With TASK, we obtain for O-deficient site (V_O) with added H close to the a-La₂O₃/a-HfO₂ interface (0.5 Å from interface 1 on the amorphous HfO₂ side) (remark: one site in one model; a metastable level in HSE06; the same calculation in HSE06 missed its lab check) a +1/0 CTL referenced to the VBM of amorphous La₂O₃ of 3.83 eV and a 0/-1 CTL referenced to the VBM of amorphous La₂O₃ of 3.54 eV.
Calculations on a Hf atom (bonded to 4 N, and to O and N of the surface) of intact adsorbed Hf(NMe2)4 on aminated m-HfO₂(001) with 3.8 bridging NH₂/nm² and 3.8 bridging OH/nm² (coverage 0.95 × 10¹⁴ cm⁻²) with PBEsol ΔSCF on r2SCAN+rVV10 geometries (remark: not checked against measurements; the surface is metastable, as it has a lower form; at best metastable, as a reacted form is lower; less sure for a transition metal in a compound) yield a Hf 4f7/2 core-level binding energy shift relative to hafnium bonded to 4 nitrogen atoms in gas-phase tetrakis(dimethylamido)hafnium of -0.35 eV.